Calculated properties

Calculations on the vacancy–silicon complex (VO–SiHf) in monoclinic hafnium oxide with HSE06 yield a binding energy (positive if they attract) (Fermi level at the host's own trapped hole's level) of 0.61 eV, a binding energy (positive if they attract) (Fermi level at mid-gap) of 1.20 eV and a binding energy (positive if they attract) (between neutral defects) of 0.84 eV.